| Crystal | Functional | Remark | Valence-band edge of the film above that of the substrate [eV] | Conduction-band edge of the film above that of the substrate [eV] |
|---|---|---|---|---|
| NdB₃O₆(10-1) [C2/c] deposited on GaAs(100) [F-43m] | r2SCAN+rVV10 with HSE06 band edges | 4f levels left out | -3.72 | 2.42 |
| P-3m1 SnS2(0001) on F-43m BN(110) | r2SCAN+rVV10 with HSE06 band edges | - | 0.681 | -2.83 |